Calculated properties

Calculations on [Y(NH2O)(H2O)6]2+ in water (distorted dodecahedral, singlet, ligand bound by 1 O on N and 1 amine N; ligand, in any protonation state: hydroxylamine) with B3LYP-D4/C-PCM with no outer waters yield a bond length from Y to the ligand's O on N of 2.185 Å, a distance from the Y center to the coordinated amine nitrogen of 2.371 angstrom, a distance from Y to the nearest coordinated water oxygen of 2.401 angstrom and a longest Y–water bond distance of 2.452 angstrom.